[DFT-HSE06] Rb5InC2O6F2 (Pm) (remark: doubtful): CBM effective mass = 1.10 m_0
[DFT-PBEsol] LaAu5F8 (I-4m2): CBM effective mass = 0.63 m_0
[BEEF-vdW] MgAs3P (Pc) (remark: doubtful: the gap is so narrow that the bands may be inverted): CBM effective mass = 0.33 m_0
[r2SCAN+D3(BJ)] ScAs3Se6 (R3m): CBM effective mass = 0.19 m_0
[DFT-HSE06] Cu3PSe4 (I-42m) (remark: doubtful): CBM effective mass = 0.15 m_0
[AK13] RbK4AgO2Te (P4/mmm) (remark: doubtful): CBM effective mass = 2.90 m_0
[DFT-r2SCAN] CdMg2STe2 (C222): CBM effective mass = 0.16 m_0
[TASK] Mg2KInS4 (I-42m): CBM effective mass = 0.42 m_0
[DFT-PBEsol] CaBiSbTiO6 (R3): CBM effective mass = 1.38 m_0
[mBJ] Na2ThAs2 (P-3m1): CBM effective mass = 0.89 m_0
[LAK] VCoGe (F-43m): CBM effective mass = 0.49 m_0
[WC] Cd3PCl3 (Pm): CBM effective mass = 0.22 m_0
[r2SCAN+D3(BJ)-ATM] Ba2SrSO6 (Fm-3m): CBM effective mass = 0.52 m_0
[TASK] TiSeHI (R3m): CBM effective mass = 1.18 m_0
[DFT-PBEsol] Ag3VSe4 (P-43m) (remark: doubtful): CBM effective mass = 3.60 m_0
[DFT-PBEsol] Sr6S5Se (C2/m) (remark: doubtful): CBM effective mass = 0.40 m_0